{"formula": "ThOPo", "sg": "P4/nmm", "case": "two-dimensional crystal, 1 layer", "xc": "HISS", "computed band gap [eV]": 1.73}